Mo2RhCo (space group P4/mmm) by r²SCAN+rVV10 → density of states within about 0.4 eV of the Fermi level 0.636 states/eV per atom
ScInMnSe3 (space group Cmcm), lead substitutional on indium (Pb_In), 1 in 6 by DFT-r2SCAN (remark: not the ground state) → density of states within about 0.4 eV of the Fermi level 0.086 states/eV per atom, spin polarisation near the Fermi level -77.99 %, net spin moment of the cell 29 μB, largest spin moment on one atom 4.276 μB
Mg4As3 (space group I-43d), neutral magnesium vacancy defect (Vac_Mg), 56-atom cell by DFT-HSE06 → density of states within about 0.4 eV of the Fermi level 0.470 states/eV per atom
Ti5GeSi2 (space group Ama2), manganese substitutional on titanium (Mn_Ti) (site 4 of 5), 1 in 20 by DFT-r2SCAN → density of states within about 0.4 eV of the Fermi level 0.634 states/eV per atom, spin polarisation near the Fermi level 2.24 %, net spin moment of the cell 3.721 μB, largest spin moment on one atom 3.674 μB